Simulation summary

Task: estimate the DFT-r2SCAN result for La2AgNiO5 [P4/mbm] (remark: the magnetic order is undecided).
Answer: largest atomic magnetic moment 0.65 μB, magnetization 0.09 T and lowest energy among non-FM spin configurations, referenced to FM 1 meV per magnetic atom

Q: What does r2SCAN+rVV10 give for trigonal Eu<sub>2</sub>SeCl<sub>2</sub> [P-3m1]?
A: The largest atomic magnetic moment is 6.85 μB, the magnetization is 1.17 T and the lowest energy among non-FM spin configurations, referenced to FM is 2 meV per magnetic atom.

Task: estimate the DFT-r2SCAN result for tetragonal ZnFe [P4/mmm].
Answer: largest atomic magnetic moment 2.73 μB, magnetization 1.17 T, Fermi-level spin polarization magnitude 38 % and lowest energy among non-FM spin configurations, referenced to FM 49 meV per magnetic atom

Q: What does r2SCAN+U give for Li5Mn4O10 [C2]?
A: The largest atomic magnetic moment is 3.23 μB, the magnetization is 0.00 T and the lowest energy among non-FM spin configurations, referenced to FM is -11 meV per magnetic atom.

Q: What does DFT-r2SCAN give for orthorhombic TcRb<sub>2</sub>OF<sub>4</sub> [Cmcm]?
A: The largest atomic magnetic moment is 1.39 μB and the magnetization is 0.00 T.

Task: estimate the DFT-PBE result for monoclinic FeMgLa<sub>2</sub>O<sub>6</sub> [P2<sub>1</sub>/c].
Answer: largest atomic magnetic moment 1.58 μB, magnetization 0.20 T, Fermi-level spin polarization magnitude 100 % and lowest energy among non-FM spin configurations, referenced to FM 7 meV per magnetic atom

Task: estimate the DFT-r2SCAN result for tetragonal Pt<sub>4</sub>CrTi<sub>2</sub>Mg [I4/mmm].
Answer: largest atomic magnetic moment 3.12 μB, magnetization 0.21 T, Fermi-level spin polarization magnitude 57 % and lowest energy among non-FM spin configurations, referenced to FM 94 meV per magnetic atom

Q: What does DFT-r2SCAN give for tetragonal CuAc<sub>2</sub>O<sub>4</sub> [I4/mmm]?
A: The largest atomic magnetic moment is 0.50 μB, the magnetization is 0.00 T and the lowest energy among non-FM spin configurations, referenced to FM is -97 meV per magnetic atom.

Q: What does r2SCAN+U give for triclinic FeS<sub>2</sub>O<sub>6</sub>F<sub>2</sub> [P-1] (remark: the magnetic order is undecided)?
A: The largest atomic magnetic moment is 3.51 μB, the magnetization is 0.00 T and the lowest energy among non-FM spin configurations, referenced to FM is 0.0 meV per magnetic atom.

Q: What does DFT-PBE give for orthorhombic BeCoP [Pnma]?
A: The largest atomic magnetic moment is 0.11 μB, the magnetization is 0.04 T, the Fermi-level spin polarization magnitude is 7 % and the lowest energy among non-FM spin configurations, referenced to FM is 1 meV per magnetic atom.

Q: What does DFT-PBE give for orthorhombic UYO<sub>4</sub> [Fddd]?
A: The largest atomic magnetic moment is 0.87 μB, the magnetization is 0.15 T and the lowest energy among non-FM spin configurations, referenced to FM is 8 meV per magnetic atom.

Q: What does DFT-r2SCAN give for rhombohedral Pb<sub>8</sub>K<sub>2</sub>Rb<sub>5</sub> [R-3m]?
A: The largest atomic magnetic moment is 0.06 μB, the magnetization is 0.02 T, the Fermi-level spin polarization magnitude is 31 % and the lowest energy among non-FM spin configurations, referenced to FM is 5 meV per magnetic atom.